With rev-vdW-DF2, we obtain for H2 adsorbed on Ir(211) (remark: some starts fell apart, so it may be short-lived) an internal H-H bond length of the adsorbate of 0.75 Å.